Calculated properties

1. isolated slab with 6 metal-atom layers built from bulk ferroelectric Pca21 HfO₂ in the (001) orientation, polar axis c, 1×2 cell, with 2 × (OH⁻ added on the positive face and H⁺ added on the negative face), doped with 2 Al for Hf and 1 O vacancy per 52 Å² cell, dopants in the outermost cation layer at the polarization's negative face: LDA on r²SCAN+rVV10 geometries (remark: not checked against measurements) solution energy relative to corundum and monoclinic HfO₂ 0.047 eV per Al